Simulation summary

We ran r²SCAN+rVV10//rev-vdW-DF2 on the reaction HCOOH* → CHOH* + O* on Ru(0001) precovered with 5.9 CO per nm² (1.02 nm² cell) (remark: the same calculation in rev-vdW-DF2 missed its lab check on clean surfaces' barriers; any barrier to entering the layer is left out) and found that its energy of the transition state relative to the gas-phase reactant is -0.22 eV.